Computed values

| Crystal | Space group | System | Theory | Result |
|---|---|---|---|---|
| HfMoC₂ | P4/mmm | - | DFT (LDA) | electronic density of states near the Fermi level (within about 0.2 eV) 0.402 states/eV per atom; Fermi-surface average of v_F 6.591 10⁵ m/s |
| Cr₂AlO₄ | I4₁/amd | - | HSEsol | theoretical energy gap 0.00 eV |
| TaNb₃Bi₄ | Pmm2 | +2% strain applied along the [001] axis | DFT (PBEsol) | theoretical energy gap 0.00 eV |
| SnGe₂Si₅ | R3m | - | SevenNet-0 (machine-learned potential) | volume 22.7 Å³ per atom |